First-principles data

O vacancy with 2 added H atoms near the amorphous HfO2/amorphous In3GaZn2O8 interface, distance from interface 2 into the amorphous In3GaZn2O8: 0.5 Å by DFT-HSE06 (remark: one site in one model; the defect moves or rebonds away from this site; a lower structure may be missing; the passivant doesn't stay bonded at the defect; its depth differs with its charge; not checked against measurements) -> E_B (bound if positive) relative to 2 separate interstitial H atoms at 6.3 Å in a-In3GaZn2O8, for E_F = E_VBM(a-In3GaZn2O8) -0.89 eV, H binding energy, positive when bound, referenced to 2 separate H_i 6.3 Å into a-In3GaZn2O8, E_F at mid-gap of a-In3GaZn2O8 -0.89 eV, E_B (bound if positive) relative to 2 separate interstitial H atoms at 6.3 Å in a-In3GaZn2O8, for E_F = E_CBM(a-In3GaZn2O8) -0.89 eV